Simulation summary

HfNbVTe6 (P3m1) was studied in optB88-vdW, where its DOS within ~0.2 eV of E_F equals 0.657 states/eV per atom, its spin polarisation near the Fermi level equals 35.44 % and its largest atomic spin magnetic moment equals 1.589 μB.
In₃GaAs₃P (No. 123) (-1.2% equibiaxial strain in (001)) was studied in DFT-r2SCAN, where its a equals 3.889 Å, its lattice parameter c equals 11.17 Å, its D_calc equals 6.584 g/cm^3, its average nearest-neighbour interatomic distance equals 2.719 Å, its shortest As–X distance (X in the first shell) equals 2.672 Å and its first-shell As bond distance (max.) equals 2.913 Å.